Sc$_{2}$HfGe$_{2}$ [P4/mbm] / r2SCAN / resistivity times mean free path along worst axis 21.1 ×10⁻¹⁶ Ω m²